- CrHfCN (space group P3m1): OFR2 (remark: not the ground state; doubtful: it includes the strain energy of another functional's geometry) E_f -0.5 eV/atom
- HgBe3S4 (space group P-43m): r²SCAN E_f -0.9 eV/atom
- SnCdMg2Se4 (space group Fmmm): GGA-PBEsol E_f -0.8 eV/atom
- GaCr6Ge (space group Pm-3): MACE-MPA-0 (machine-learned potential) E_f -0.1 eV/atom
- B2 PtTi: r2SCAN+rVV10 E_f -0.8 eV/atom
- CuSrSeF (space group P4/nmm): HSE E_f -2.2 eV/atom
- Mn3VTe8 (space group R-3m): SCAN+rVV10 (remark: doubtful: it includes the strain energy of another functional's geometry) E_f -0.4 eV/atom
- Mg3RuPd2Pb3 (space group P-62m): vdW-DF-cx (remark: doubtful: it includes the strain energy of another functional's geometry) E_f -0.2 eV/atom
- Ni3PdB2 (space group Fmm2): BEEF-vdW E_f -0.1 eV/atom
- MoPtSe4 (space group C2/m): SCAN+rVV10 (remark: doubtful: it includes the strain energy of another functional's geometry) E_f -0.3 eV/atom
- HoSH (space group P-6m2): GGA-PBEsol E_f -1.5 eV/atom
- TaSrNO2 (space group Ima2): SevenNet-l3i5 (machine-learned potential) E_f -2.4 eV/atom